{"formula": "Li-Au-Sn compound Li₂AuSn₂", "sg": "I4₁/amd", "xc": "r²SCAN", "net magnetic moment [μB/atom]": 0.00}
{"formula": "Li₄MgHf₁₅N₂₀ (lithium magnesium hafnium nitride)", "sg": "P4/m", "xc": "r²SCAN", "net magnetic moment [μB/atom]": 0.00}
{"formula": "LiNbO3-type ZnTiO₃", "xc": "HSEsol", "net magnetic moment [μB/atom]": 0.00}
{"formula": "Sc4SeS3", "sg": "Pm-3m", "xc": "r²SCAN", "net magnetic moment [μB/atom]": 0.00}
{"formula": "FrH", "sg": "P63/mmc", "xc": "r²SCAN", "net magnetic moment [μB/atom]": 0.00}
{"formula": "V₃MoN₄ (vanadium molybdenum nitride)", "sg": "P6₃/mmc", "xc": "r²SCAN", "net magnetic moment [μB/atom]": 0.00}
{"formula": "Rb₆PdGe₄Cl₂₄", "sg": "C2/m", "xc": "r²SCAN", "net magnetic moment [μB/atom]": 0.00}
{"formula": "MgCrP₂O₇", "sg": "P-1", "xc": "r²SCAN+U", "remark": "the magnetic order is undecided", "net magnetic moment [μB/atom]": 0.36}
{"formula": "La₂Si₂O₇", "sg": "Pnma", "xc": "r²SCAN", "net magnetic moment [μB/atom]": 0.00}
{"formula": "CdZnSi₂P₄", "sg": "I-4", "xc": "r²SCAN+rVV10", "net magnetic moment [μB/atom]": 0.00}
{"formula": "Ni15Ti4O24", "sg": "P-3m1", "xc": "r²SCAN+U", "net magnetic moment [μB/atom]": 0.37}
{"formula": "Cs₃InV₂O₈ (cesium indium vanadium oxide)", "sg": "P-3m1", "xc": "r²SCAN", "net magnetic moment [μB/atom]": 0.00}